DFT results

monoclinic Y2GaSnGe in Cm
functional: MACE-MPA-0 (machine-learned potential)
bulk modulus B0: 67 GPa

trigonal NiAuSnSb in P3m1, (11-20) slab, 4.1 Å thick film
functional: DFT-LDA
work function Φ: 4.43 eV